Calculated properties

PBE run on Sc2TiSiO7 (Cm), neutral O vacancy (site 4 of 5), 33-atom cell finished: average nearest-neighbor outward relaxation at the defect site = -0.010 angstrom, maximum host-atom displacement Δr_max = 0.220 angstrom
r2SCAN run on In3AsP2 (Cc) finished: directional harmonic mean hole mass ⟨1/mh*⟩⁻¹ = 0.122 m_e